Simulation summary

| Crystal | Symmetry | Theory | Calculated density [g/cm3] | Mean nearest-neighbor separation [angstrom] | Lattice parameter along the a axis [angstrom] | Length of lattice vector b [angstrom] | Cell parameter along the c axis [angstrom] | Average distance from the Al site to its first coordination shell [angstrom] |
|---|---|---|---|---|---|---|---|---|
| Al₃NP₂ | Imm2 | PBEsol | 2.642 | 2.065 | 3.590 | 10.92 | 5.031 | 1.969 |